Calculated properties

| crystal | space group | theory | tuned share of exact exchange at short range [%] | spread of the Wannier function that it's tuned on [Å²] |
|---|---|---|---|---|
| Ag3CuCl4 | #31 | an optimally tuned hybrid (PBE-based) | 32.0 | 3.05 |
| Y12Si5S28 | #1 | an optimally tuned hybrid (PBE-based) | 28.5 | 2.40 |
| orthorhombic strontium monouranate | - | an optimally tuned hybrid (PBE-based) | 21.4 | 1.21 |
| CdZn2S3 | #9 | an optimally tuned hybrid (PBE-based) | 31.1 | 2.82 |
| Cs3VSe4 | #217 | an optimally tuned hybrid (PBE-based) | 32.2 | 7.29 |
| CdZnTe2 | I-42d | an optimally tuned hybrid (PBE-based) | 34.3 | 3.55 |
| InS (indium(II) sulfide) | #194 | an optimally tuned hybrid (PBE-based) | 26.4 | 2.60 |
| Na3TcN3 | P21/c | an optimally tuned hybrid (PBE-based) | 25.9 | 5.53 |
| polar orthorhombic hafnium(IV) oxide | #29 | an optimally tuned hybrid (PBE-based) | 26.1 | 1.07 |
| HgReO4 (mercurous perrhenate) | #14 | an optimally tuned hybrid (PBE-based) | 43.2 | 2.45 |
| lutetium orthoaluminate perovskite | - | an optimally tuned hybrid (PBE-based) | 31.4 | 1.06 |
| Na3Sr3GaAs4 | #186 | an optimally tuned hybrid (PBE-based) | 30.1 | 3.50 |
| Ag2ZnGeS4 | I-42m | an optimally tuned hybrid (PBE-based) | 26.8 | 2.14 |
| Cu3PSe3S | #8 | an optimally tuned hybrid (PBE-based) | 25.2 | 3.14 |
| MgAl2Te4 | #82 | an optimally tuned hybrid (PBE-based) | 38.3 | 2.93 |
| CsAgHfSe3 | #63 | an optimally tuned hybrid (PBE-based) | 28.4 | 2.99 |